Calculated properties

Within harmonic transition-state theory on RPBE//rev-vdW-DF2, the reaction MoCp(CO)2(NO)* → Mo(cyclo[CCHCHCHCH])(CO)2(NO)* + H* on Mo(321) precovered with 10.8 NH per nm² (supercell area of 1.67 nm²) (remark: the barrier may be far too high, as the path may not begin at the reactant's lowest pose; may be too fast, as any rise to the separated fragments isn't counted) is found to have a decadic logarithm of the reactive sticking coefficient at 300 °C in the absence of blocking by the layer of -21.7.